## orthorhombic intermetallic Y₃Mg₃Zn₈ in Immm
r2SCAN results
plasma frequency: 4.01 eV
rms Fermi velocity: 4.90 ×10⁵ m/s
resistivity times mean free path: 16.3 ×10⁻¹⁶ Ω m²
lowest plasma frequency: 3.34 eV
highest plasma frequency: 5.00 eV
resistivity times mean free path along best axis: 11.4 ×10⁻¹⁶ Ω m²

## orthorhombic radium copper scandium sulfide (RaCuScS₃) in Cmcm
r2SCAN results
hole mass (along a): 0.44 m_e
hole mass (along c): 1.2 m_e
hole mass (along b): 3.1 m_e

## monoclinic HfRb₂Br₄F₂ in C2/m
r2SCAN+rVV10 results
energy above hull: 52 meV/atom
cohesive energy: 4.25 eV/atom
density: 4.68 g/cm³
formation energy with spin-orbit coupling: -2.462 eV/atom

## rhombohedral copper gold telluride (CuAu₃Te₂) in R-3m
r2SCAN+rVV10 results
mean Bader basin volume (Cu): 12.9 Å³
mean Bader basin volume (Au): 28.4 Å³
mean Bader basin volume (Te): 31.4 Å³

## monoclinic intermetallic Ca₂PdAg in P2₁/m
r2SCAN results
colour CIELAB (L*): 83
colour CIELAB (a*): 0.00
colour CIELAB (b*): 12
colour CIELAB (C*): 12

## C3H9B3Cl9N3Si3 in R3c
r2SCAN+rVV10 shifted to the HSE06 gap results
refractive index at 589 nm (across c): 1.71
refractive index at 589 nm (along c): 1.63

## tetragonal intermetallic Mg₂ZrIn in P4/mmm
r2SCAN results
volume: 21.4 Å³ per atom

## monoclinic lanthanum chromium carbide (La₂Cr₂C₃) in C2/m
r2SCAN results
nearest neighbours (Cr–C): 1.88 Å
nearest neighbours (La–C): 2.63 Å